First-principles data

the CH3CH(CH2)NCHCNC(CH2)CH2 + O → CH3CH(CH)NCHCNC(CH2)CH2 + OH reaction with all species adsorbed on Ni(111) was studied in optB88-vdW//rev-vdW-DF2 (remark: not checked against measurements), where its Δ_rE for separately adsorbed species equals 0.08 eV.
The etch step (*O)SiF3 + HF(g) + HF(g) → *OH + HF(g) + SiF4(g) (HF breaking the last Si-O back bond, with a second HF as the proton's relay; once the site has reacted with 2 HF) on amorphous SiO2 surface bearing 4.1 OH per square nanometre (initial bond lengths at one Si site: Si–F 1.57, 1.57, 1.57 Å, Si–O 1.59 Å, cell area 1.45 nm²) was studied in rev-vdW-DF2//r2SCAN+rVV10 (remark: not checked against measurements; one patch of a glass that a learned potential made; one site of one small amorphous model; the surface is metastable, as it has a lower form), where its total adsorption energy of both molecules before reaction, negative if bound equals -1.30 eV, its ΔE_rxn (separated reactants → separated products) equals -0.11 eV, its reaction energy ΔE = E(separated products) − E(separated reactants), best site found equals -0.11 eV, its energy change from the separated reactants to the products as adsorbed, desorption not included equals -0.58 eV and its desorption energy of the two gaseous products together equals 0.47 eV.
A Zn atom (neighbours O at 1.98, 1.99, 2.02 and 2.09 Å; H at 1.77 Å; nearest metal In at 2.97 Å; 1.77 Å from the defect) at interstitial H (charge 0; as H on metal; nearest metals Zn at 1.8 Å, Ga at 2.1 Å, Ga at 2.4 Å, Ga at 2.6 Å and Ga at 3.3 Å) in non-crystalline InGaZnO4 formed by cooling at 3 kelvin per picosecond was studied in HSE06 on r2SCAN geometries (remark: a learned potential made the glass; the structure isn't a minimum in HSE06; the isotropic part lacks core polarization; this form is never the stable one in HSE06), where its ⁶⁷Zn Fermi contact coupling constant equals -33.8 MHz, its ⁶⁷Zn hyperfine tensor eigenvalue closest to zero equals -18.4 MHz, its principal ⁶⁷Zn HFCC (middle in magnitude) equals -39.7 MHz and its ⁶⁷Zn hyperfine tensor eigenvalue of greatest magnitude equals -43.3 MHz.
The reaction O-H* + Mo(NMe2)4 → O-Mo(NMe2)3* + HNMe2 (Mo(NMe2)4 = tetrakis(dimethylamido)molybdenum) at a full inhibitor layer of bis(dimethylamino)dimethylsilane (bound by SiMe2(NMe2)2 + H* → SiC4H12N* + C2H7N; 1.8 per nm²), less one molecule per cell, on a-Al2O3 slab with 7.2 surface OH per nm² (supercell area 1.11 nm², p_gas = 10 Pa) was studied in transition-state theory on r2SCAN+rVV10 (remark: not checked against measurements; its electronic state is in doubt; one patch of a glass that a learned potential made; the slab has a lower form; with estimated vibrations), where its E_a,des of the gaseous product at 250 °C (Arrhenius) equals 1.02 eV, its log10 of the pre-exponential of the product desorption step in s⁻¹ at 250 °C equals 18.8 and its log10 of the first-order rate constant for desorption of the gaseous product in s⁻¹ at 250 °C equals 8.9.
a ScSi(111) slab (space group Cmcm) (outer planes as cut: Sc/Si/Si/Sc at depths of 0.0/0.1/1.9/2.0 Å, axes: 4.0 × 9.9 × 3.7 Å) was studied in optB88-vdW//rev-vdW-DF2 (remark: not checked against measurements), where its specific surface energy equals 1.95 J m⁻².
a shorted capacitor of tetragonal (P42/nmc) HfO2 (100) between W(110) electrodes (8 cation planes thick, clamped to the polar phase's lattice, pseudocubic indices, fourfold axis in the plane along the polar phase's long axis, bcc W strained to fit the film, abrupt single-domain model) was studied in r2SCAN+rVV10 (remark: not checked against measurements), where its minimum principal strain of the electrode matched to the film (tensile positive) equals -0.1 % and its maximum principal strain of the electrode matched to the film (tensile positive) equals 1.7 %.
a Si dangling bond (backed by two Si and one O) with added OH near the interface of HfO2 on Si(001) (top interface HfO2/Si(001), no. 1, 0.5 Å on the Si side) was studied in DFT-r2SCAN (remark: one site in one model; shallow levels aren't counted; a lower structure may be missing), where its equilibrium charge state for any Fermi level position in the Si gap equals 0.00 e.
Within HISS, germanium on the nitrogen site (Ge_{N}) in GaN (N↑ − N↓ equivalent to 0 μB at q = +5 and 1 μB at q = +4, higher-lying local minimum at q = +5) (remark: it has rearranged away from the named sites; the same atoms are lower as another defect; one charge is never the lowest (negative U); an unsure charge correction; such values missed their lab check) is found to have a lattice relaxation energy in charge state +5, starting from the relaxed structure of charge state +4 of 0.70 eV, a dimensionless Huang–Rhys coupling constant S for the defect relaxing in charge state +5 from its charge +4 geometry of 22, an effective vibrational energy ħΩ of the charge +5 state along the +5/+4 configuration coordinate of 28 meV, a lattice relaxation energy in charge state +4, starting from the relaxed structure of charge state +5 of 0.74 eV, a dimensionless Huang–Rhys coupling constant S for the defect relaxing in charge state +4 from its charge +5 geometry of 21 and an effective vibrational energy ħΩ of the charge +4 state along the +5/+4 configuration coordinate of 30 meV.
A Ga atom (bonded to 4 O; 3.69 Å from the defect) at interstitial H (charge +1; as a hydroxyl; nearest metals Zn at 2.2 Å, Zn at 2.4 Å, Ga at 2.4 Å, Zn at 2.5 Å and Zn at 2.5 Å) in amorphous In-Ga-Zn-O (In:Ga:Zn = 1:3:2) was studied in DFT-r2SCAN (remark: such values missed their lab check; a learned potential made the glass), where its nuclear quadrupole coupling constant C_Q of ⁷¹Ga equals 16.1 MHz and its electric field gradient asymmetry parameter equals 0.34.
Within PBEsol ΔSCF on r2SCAN geometries, a nitrogen–oxygen defect pair (N_{C}–O_{C}) in 4H-SiC (4H polytype, charge +1, on the C site with 4 Si at 1.89 Å, atom: Si with 1 O at 1.83 Å, 2 C at 1.87 Å and 1 Si at 2.41 Å, 1.8 Å from the defect) (remark: such values missed their lab check; the frozen core may make Si's shifts 10 to 20% too large) is found to have a Si 2p BE shift referenced to the same crystallographic site in the pristine host of 0.93 eV and a Si 2p BE shift referenced to the mean over Si sites in the pristine host of 0.95 eV.
the reactant complex of the gas-phase ligand exchange Pt(MeCp)(CH3)3 + Al(CH3)2Cl → Pt(MeCp)(CH3)2Cl + Al(CH3)3 (singlet) was studied in ωB97X-D3(BJ), where its Al-C bond distance (bond that forms during the reaction) equals 2.89 Å and its MBO(Al–C) for the bond formed during the reaction equals 0.10.
Within DFT-PBEsol, calcium-doped tetragonal ZrO2 (space group P42/nmc) with Ca on 3.12% of its cation sites and compensating vacancies on 1.56% of its O sites (polar-phase (111) in-plane lattice, ε_∥ = +3%, this phase in its lowest-energy epitaxial orientation, single quasirandom Zr31CaO63 supercell) (remark: not checked against measurements; the tetragonal cell is distorted, and is tetragonal only on average) is found to have a mean optical dielectric constant of 5.39.
N on Sb's site in AlSb (space group F-43m) (with the pure elements as reservoirs) was studied in rev-vdW-DF2 with HSE06 band edges (remark: not checked against measurements), where its energy of defect formation with the Fermi level at the gap centre equals -0.10 eV and its ground-state defect charge for E_F − E_V = E_g/2 equals 0.00 e.
Within LC-ωPBE-D3(BJ)/SMD//B3LYP-D4, the aqueous cleavage of the Ge-Si bond of GeH(SiH3)F-SiH3 (a cluster model of SiGe) by OH⁻ (3 further explicit waters, etchant at 1 mol/L, associative path) (remark: this method missed its lab check; in ωB97M-V/SMD it lies below a neighboring minimum, so is no barrier from that side) is found to have a Gibbs energy change at 25 °C on going from the separated reactants to transition state 1 (Ge-O formation accompanied by 2 H transfers) of 33.1 kJ/mol.
Within DFT (LDA), Ca,O-codoped wurtzite AlN with 8.33% of the cation sites occupied by Ca and 8.33% of the anion sites by O (0 GPa, Al44Ca4N44O4 quasirandom supercell, single configuration, one polar domain) (remark: not checked against measurements) is found to have an e33 piezoelectric coefficient of 1.82 C/m2, an e31 piezoelectric coefficient of -0.71 C/m2, an e15 piezoelectric coefficient of -0.38 C/m2 and a clamped-film piezoelectric coefficient e31,f of -1.40 C/m2.
gaseous InCl3(PH3) (name: trichloro(phosphine)indium) was studied in ωB97M-V//ωB97X-D3(BJ) (remark: not checked against measurements; DFT may falsely share the charge between the ion's pieces), where its first adiabatic ionization energy (cation fragmented but still loosely held together) equals 9.67 eV.
cadmium-doped tetragonal HfO2 (space group P42/nmc) with Cd on 3.12% of its cation sites and compensating vacancies on 1.56% of its O sites (σ = 0, single SQS configuration, Hf31CdO63) was studied in DFT (LDA) (remark: not checked against measurements), where its smallest pseudocubic lattice constant equals 5.012 Å, its b_pc (a_pc ≤ b_pc ≤ c_pc) equals 5.012 Å and its long-axis lattice parameter of the pseudocubic cell equals 5.099 Å.
Silicon on the zirconium site (Si_{Zr}) in monoclinic ZrO2 (space group P21/c) (lowest-energy configuration for each charge state) was studied in DFT-r2SCAN (remark: not checked against measurements), where its trace of the relaxation volume tensor for q = -1, E_F at the VBM equals 5.6 Å^3 and its charge-state -1 relaxation volume, Fermi level pinned to the conduction band edge equals 5.5 Å^3.
the surface reaction N(CH3)2_ads → CH3NCH2_ads + H_ads on NiSi(111), Ni/Si termination was studied in harmonic transition-state theory on rev-vdW-DF2 (remark: this method missed its lab check on barriers), where its log10 of the forward rate constant in s⁻¹ at 200 °C equals 3.7, its log10 of the forward rate constant in s⁻¹ at 300 °C equals 5.2, its log10 of the forward rate constant in s⁻¹ at 400 °C equals 6.2 and its log10 of the reverse rate constant in s⁻¹ at 300 °C, per site at unit coverages equals 1.0.
An O atom (bonded to 2 In and 1 Ga; 2.98 Å from the defect) at interstitial H (charge +1; as a hydroxyl; nearest metals Ga at 2.5 Å, In at 2.6 Å, In at 2.6 Å, In at 2.9 Å and In at 2.9 Å) in amorphous In-Ga-O with In:Ga = 1:2 was studied in DFT-r2SCAN (remark: such values missed their lab check; a learned potential made the glass; includes a lasting rearrangement of the glass), where its ¹⁷O C_Q equals 6.04 MHz and its electric field gradient asymmetry parameter equals 0.71.
an adatom of Sb on free-standing monolayer 2H-MoSe2 was studied in r2SCAN+rVV10+SOC (remark: such values missed their lab check), where its donor level (1+/0) above E_v equals 0.22 eV, its donor level (1+/0) below E_c equals 1.24 eV, its (+1/0) transition level referenced to vacuum equals -5.26 eV, its acceptor level (0/1-) above E_v equals 1.61 eV, its acceptor level (0/1-) below E_c equals -0.15 eV and its (0/-1) transition level referenced to vacuum equals -3.87 eV.
Within r2SCAN+rVV10, cubic rocksalt (B1) Al0.67Sc0.33N with calcium and hafnium substituting 2.08% and 2.08% of the cations, respectively (σ = 0, single SQS configuration, Al30Sc16HfCaN48) (remark: not checked against measurements) is found to have a lattice parameter a of 4.244 Å.
Within rev-vdW-DF2//r2SCAN+rVV10, MoCl5 adsorbed on a full inhibitor layer of trimethoxy(phenyl)silane (bound by SiPh(OMe)3 → SiC9H13O3* + ½ H2; 1.3 per nm²), less one molecule per cell, on Mo (110), bare (slab cell with a surface area of 1.54 nm²) (remark: not checked against measurements; a better pose may have been missed; the adsorbed precursor is ionized, so this holds only at about one per cell) is found to have a molecular E_ads, negative for exothermic adsorption of -1.00 eV.
atomic O adsorbed on fluorinated monoclinic HfO2(-111), with 18.3 F per nm² (0.76/nm² coverage) was studied in RPA+rSE@PBEsol//r2SCAN+rVV10 (remark: not checked against measurements; the surface is metastable, as it has a lower form; a bond of the surface opens), where its E_ad (negative values indicate attraction to the surface) equals -1.61 eV.